LAK on r2SCAN geometries run on a-InGaZnO₄ (cooling rate 3 K/ps), O atom (bonded to 1 In, 2 Ga and 1 Zn; 3.23 Å from the defect) at interstitial H (charge +1; as a hydroxyl; nearest metals In at 2.3 Å, Zn at 2.4 Å, Zn at 2.4 Å, Ga at 2.7 Å and In at 2.8 Å) (remark: such values missed their lab check; a learned potential made the glass; includes a lasting rearrangement of the glass) finished: ¹⁷O C_Q = -2.46 MHz